DFT results

ωB97M-V//ωB97X-D3(BJ) predicts that the gas-phase dissociative electron attachment e⁻ + SiH2(NHtBu)2 → SiH2(NHtBu) + NHtBu⁻ (remark: not checked against measurements) has a thermochemical reaction threshold ΔE(0 K) of 3.63 eV.
r²SCAN-D4//ωB97X-D3(BJ) predicts that the HfClBr + Br⁻ channel of DEA to gaseous HfClBr$_{2}$ (remark: not checked against measurements) has a thermochemical reaction threshold ΔE(0 K) of 1.42 eV.
ωB97M-V//ωB97X-D3(BJ) predicts that the gas-phase dissociative electron attachment e⁻ + AlH(NH2)2 → Al(NH2)2 + H⁻ (remark: not checked against measurements) has a thermochemical reaction threshold ΔE(0 K) of 3.06 eV.
ωB97M-V//ωB97X-D3(BJ) gives the gas-phase ion-pair dissociation e⁻ + HSO$_{2}$ → S(O)H⁺ + O⁻ + e⁻ (remark: not checked against measurements) a thermochemical reaction threshold ΔE(0 K) of 12.24 eV.
B2GP-PLYP-D3(BJ)//ωB97X-D3(BJ) gives the gas-phase dissociative ionization e⁻ + NHEt → MeCH=NH + H⁺ + 2 e⁻ (parent molecule: ethylaminyl radical) (remark: not checked against measurements) a thermochemical reaction threshold ΔE(0 K) of 14.65 eV.
ωB97M-V//ωB97X-D3(BJ) predicts that the I-loss channel forming CF$_{2}$⁻ in DEA to gaseous CF$_{2}$I (remark: not checked against measurements) has a thermochemical reaction threshold ΔE(0 K) of 0.48 eV.
CCSD(T)//ωB97X-D3(BJ) gives the gas-phase dissociative ionization e⁻ + BCl3(SMe2) → BCl3 + Me2S⁺ + 2 e⁻ (remark: not checked against measurements) a thermochemical reaction threshold ΔE(0 K) of 9.32 eV.
CCSD(T)//ωB97X-D3(BJ) gives the CH$_{2}$⁺ + I + 2e⁻ channel in electron ionization of gaseous CH$_{2}$I (remark: not checked against measurements) a thermochemical reaction threshold ΔE(0 K) of 13.08 eV.
CCSD(T)//ωB97X-D3(BJ) predicts that the gas-phase dissociative electron attachment e⁻ + SeCl(SMe) → SeCl⁻ + SMe (remark: not checked against measurements) has a thermochemical reaction threshold ΔE(0 K) of -0.02 eV.
B2GP-PLYP-D3(BJ)//ωB97X-D3(BJ) gives the gas-phase ion-pair formation e⁻ + SH(OEt) → SH⁻ + OEt⁺ (rearranged) + e⁻ (remark: not checked against measurements) a thermochemical reaction threshold ΔE(0 K) of 6.58 eV.
CCSD(T)//ωB97X-D3(BJ) gives the electron-induced loss of a singly charged hydrogen cation from gas-phase BHFCl leaving neutral BFCl and 2 free electrons (remark: not checked against measurements) a thermochemical reaction threshold ΔE(0 K) of 18.13 eV.
B2GP-PLYP-D3(BJ)//ωB97X-D3(BJ) predicts that the gas-phase dissociative electron attachment e⁻ + TeCl(OMe) → TeCl⁻ + OCH3 (remark: not checked against measurements) has a thermochemical reaction threshold ΔE(0 K) of -0.04 eV.
CCSD(T)//ωB97X-D3(BJ) predicts that the gas-phase dissociative ionization e⁻ + CH2FCl → CHFCl⁺ + H + 2 e⁻ has a thermochemical reaction threshold ΔE(0 K) of 12.62 eV.
B2GP-PLYP-D3(BJ)//ωB97X-D3(BJ) gives the gas-phase ion-pair formation e⁻ + ZrCl(OMe)3 → Zr(OMe)3⁺ + Cl⁻ + e⁻ (remark: not checked against measurements) a thermochemical reaction threshold ΔE(0 K) of 7.53 eV.
ωB97M-V//ωB97X-D3(BJ) gives the gas-phase dissociative electron attachment e⁻ + MeSO3H → CH3SO3⁻ + H (parent molecule: methanesulfonic acid) (remark: not checked against measurements) a thermochemical reaction threshold ΔE(0 K) of 0.22 eV.
r²SCAN-D4//ωB97X-D3(BJ) gives the gas-phase ion-pair dissociation e⁻ + OsOF$_{2}$ → OsF$_{2}$⁺ + O⁻ + e⁻ (remark: not checked against measurements) a thermochemical reaction threshold ΔE(0 K) of 14.15 eV.
CCSD(T)//ωB97X-D3(BJ) predicts that the GeClI$_{2}$⁺ + I + 2e⁻ channel in electron ionization of gaseous GeClI$_{3}$ (remark: not checked against measurements) has a thermochemical reaction threshold ΔE(0 K) of 10.12 eV.
PBE0-D3(BJ)//ωB97X-D3(BJ) predicts that the gas-phase dissociative electron attachment e⁻ + Si(NsBu2) → Si⁻ + NsBu2 (remark: not checked against measurements) has a thermochemical reaction threshold ΔE(0 K) of 2.31 eV.
CCSD(T)//ωB97X-D3(BJ) predicts that the Si(CF$_{3}$)Cl$_{2}$⁺ + Cl + 2e⁻ channel in electron ionization of gaseous Si(CF$_{3}$)Cl$_{3}$ (remark: not checked against measurements) has a thermochemical reaction threshold ΔE(0 K) of 12.99 eV.
CCSD(T)//ωB97X-D3(BJ) gives the gas-phase dissociative ionization e⁻ + GeMe3I → GeMe3 + I⁺ + 2 e⁻ (remark: not checked against measurements) a thermochemical reaction threshold ΔE(0 K) of 13.42 eV.
PBE0-D3(BJ)//ωB97X-D3(BJ) gives the gas-phase dissociative electron attachment e⁻ + SiMe3(NiPr2) → SiMe2(NiPr2) + CH3⁻ (remark: not checked against measurements) a thermochemical reaction threshold ΔE(0 K) of 3.77 eV.
r²SCAN-D4//ωB97X-D3(BJ) gives the gas-phase dissociative electron attachment e⁻ + SbHMe → SbH + CH3⁻ (remark: not checked against measurements) a thermochemical reaction threshold ΔE(0 K) of 2.18 eV.
r²SCAN-D4//ωB97X-D3(BJ) predicts that the gas-phase ion-pair formation e⁻ + Au(PF3) → Au⁺ + PF3⁻ + e⁻ (remark: not checked against measurements) has a thermochemical reaction threshold ΔE(0 K) of 10.92 eV.
PBE0-D3(BJ)//ωB97X-D3(BJ) gives the H-loss channel forming CHF$_{2}$CF⁻ in DEA to gaseous CHF$_{2}$CHF (parent molecule: 1,2,2-trifluoroethyl radical) (remark: not checked against measurements) a thermochemical reaction threshold ΔE(0 K) of 2.65 eV.
ωB97M-V//ωB97X-D3(BJ) gives the electron-induced loss of a singly charged hydrogen cation from gas-phase ZnH$_{2}$ leaving neutral ZnH and 2 free electrons (remark: not checked against measurements) a thermochemical reaction threshold ΔE(0 K) of 16.83 eV.
ωB97M-V//ωB97X-D3(BJ) predicts that loss of a neutral Ni atom on electron ionization of gaseous Ni(C$_{2}$H$_{4}$) to leave C$_{2}$H$_{4}$⁺ and 2 free electrons (remark: not checked against measurements; unsure, as CCSD(T) disagrees) has a thermochemical reaction threshold ΔE(0 K) of 11.29 eV.
PBE0-D3(BJ)//ωB97X-D3(BJ) predicts that the gas-phase dissociative ionization e⁻ + P(OEt) → P + OEt⁺ (rearranged) + 2 e⁻ (remark: not checked against measurements) has a thermochemical reaction threshold ΔE(0 K) of 9.62 eV.
ωB97M-V//ωB97X-D3(BJ) predicts that the gas-phase dissociative ionization e⁻ + GeMe2(SiH3) → GeMe(SiH3) + CH3⁺ + 2 e⁻ (remark: not checked against measurements) has a thermochemical reaction threshold ΔE(0 K) of 11.93 eV.
ωB97M-V//ωB97X-D3(BJ) gives the gas-phase dissociative ionization e⁻ + Si(OH)(OMe)2 → Si(OMe)2⁺ + OH + 2 e⁻ (remark: not checked against measurements) a thermochemical reaction threshold ΔE(0 K) of 11.80 eV.
CCSD(T)//ωB97X-D3(BJ) predicts that the gas-phase ion-pair formation e⁻ + PMe2(SMe) → PMe(SMe)⁺ + CH3⁻ + e⁻ (remark: not checked against measurements) has a thermochemical reaction threshold ΔE(0 K) of 9.94 eV.
r²SCAN-D4//ωB97X-D3(BJ) gives the Ti(GeH$_{3}$)Cl$_{2}$ + Cl⁻ channel of DEA to gaseous Ti(GeH$_{3}$)Cl$_{3}$ (remark: not checked against measurements) a thermochemical reaction threshold ΔE(0 K) of 0.92 eV.
PBE0-D3(BJ)//ωB97X-D3(BJ) predicts that the gas-phase dissociative electron attachment e⁻ + SnH2Et2 → SnHEt2 + H⁻ (remark: not checked against measurements) has a thermochemical reaction threshold ΔE(0 K) of 2.51 eV.